Computed values

crystal & space group & system & theory & remark & result \\
\hline
NbSe & P4/nmm, No. 129 & - & r2SCAN+rVV10 & - & net magnetic moment μ 0.0 μB per atom \\
Mn$_2$PtO$_6$ & P4$_2$/mnm, No. 136 & (111)-oriented surface & r²SCAN & may be polar & surface energy σ 1.6 J/m^2 \\
Bi$_4$OTe$_3$IF$_3$ & P3m1, No. 156 & - & r²SCAN & - & formation enthalpy -1.1 eV atom⁻¹ \\
Ba$_2$SrIrO$_6$ & C2/m, No. 12 & (010)-oriented surface & r²SCAN & perhaps lowered by a distortion & surface energy σ 1.0 J/m^2 \\